ωB97X-D3(BJ) run on gaseous CH2FI⁺, doublet, cation of: fluoroiodomethane finished: H–C–I angle = 103 degrees